First-principles data

compound & space group & system & theory & remark & E$_{sol}$(Ni), μ_Ni = E$_{bulk}$(Ni), μ_Ti = E$_{bulk}$(Ti) [eV] \\
\hline
TiTaN2 & I41/amd & Ni on Ti's site, an ordered alloy & RPBE on r2SCAN geometries & not checked against measurements & 3.26 \\